First-principles data

With HSE06 (relaxed in HSE06), we obtain for an O vacancy holding one H in amorphous Ga-Zn oxide (Ga:Zn = 5:1) (Fermi level at the conduction band minimum, against ½O2 and ½H2) (remark: a learned potential made the glass; not checked against measurements; at some sites another trap is over 1 eV lower) a SD of E_form over sites (charge state -1) of 0.42 eV.

With DD-PBE0, we obtain for an O vacancy in amorphous In-Ga-Sn oxide (In:Ga:Sn = 4:1:1) (Fermi level at the conduction band minimum, against ½O2) (remark: a learned potential made the glass; not checked against measurements) a SD of E_form over sites (charge state +2) of 0.76 eV.